[r²SCAN] amorphous gallium zinc oxide with an atomic Ga:Zn ratio of 1:1, O atom (bonded to 2 Ga and 2 Zn; 3.14 Å from the defect) at interstitial H (charge -1; as H on metal; nearest metals Zn at 1.7 Å, Zn at 1.7 Å, Ga at 2.6 Å, Ga at 3.0 Å and Zn at 3.4 Å) (remark: such values missed their lab check; a learned potential made the glass; the structure isn't a minimum in HSE06; usually not the lowest form at this charge): quadrupole coupling C_Q of ¹⁷O = -3.58 MHz, field-gradient asymmetry η = 0.75
[r²SCAN] amorphous mixed oxide of indium, gallium and zinc in the atomic proportions 3:1:2, O atom (neighbours Zn at 1.95 Å (which has 4 O), In at 2.01 Å (6 O), In at 2.06 Å (6 O); 2.41 Å from the defect) at an O vacancy with one H 3.6 Å away (charge -1; as H on metal; the missing O was bonded to 3 In and 1 Ga; the metals nearest to the vacant site are Zn at 1.5 Å, Ga at 1.6 Å, In at 2.5 Å, Zn at 2.8 Å and Zn at 3.5 Å) (remark: such values missed their lab check; a learned potential made the glass; it may ionize in a larger cell; metals trap two of the electrons, and in HSE06 such forms are almost never as stable as charge +1): quadrupole coupling C_Q of ¹⁷O = 3.84 MHz, field-gradient asymmetry η = 0.83